Calculations on interstitial Ru in wurtzite GaN (P63mc) (in its lowest form at each charge) with DD-r2SCAN (remark: not checked against measurements) yield a trace of the relaxation volume tensor for q = +2, E<sub>F</sub> at the VBM of 13.2 Å3, a relaxation volume of the defect with charge +2, electron chemical potential at the CBM of 25.3 Å3, a dE_f/dε_∥ ((001) biaxial strain, tension positive, charge state +2, E<sub>F</sub> = E<sub>VBM</sub>) of -400 meV/% and a rate of change of formation energy with axial tensile strain, stress applied along [100] only, charge +2, electron chemical potential at the valence band maximum of -135 meV/%.
With DFT (r2SCAN), we obtain for F substituting for Nb in an off-center position in Nb (Im-3m) a relaxation volume in a 216-site supercell of -3.7 Å3, a distance from the point-defect atom to the closest niobium atom of 2.23 angstrom, an off-center displacement of the F defect atom of 1.32 angstrom and a Bader charge on the F point-defect atom of -0.84 e.
With DD-r2SCAN, we obtain for the P–H complex (P<sub>In</sub>–H<sub>i</sub>) in cubic InP (F-43m) (in its lowest form at each charge) a trace of the relaxation volume tensor for q = +1, E<sub>F</sub> at the VBM of -2.3 Å3, a relaxation volume of the defect with charge +1, electron chemical potential at the CBM of 11.7 Å3, a dE_f/dε_∥ ((001) biaxial strain, tension positive, charge state +1, E<sub>F</sub> = E<sub>VBM</sub>) of 9 meV/%, a lowest slope of formation energy vs. tensile strain among defect orientations, uniaxial stress along [110], charge +1, Fermi level at the valence band maximum of -31 meV/% and a formation energy change per unit tensile strain under [110] uniaxial stress, highest value over orientations, q = +1, E<sub>F</sub> at the valence band maximum of 41 meV/%.
With DFT (r2SCAN), we obtain for a Cl-for-Si substitution in VSi<sub>2</sub> (P6<sub>2</sub>22) a relaxation volume in a 243-site supercell of 3.6 Å3, a distance from the point-defect atom to the closest vanadium atom of 2.44 angstrom, an off-center displacement of the Cl defect atom of 0.09 angstrom and a Bader charge on the Cl point-defect atom of -0.82 e.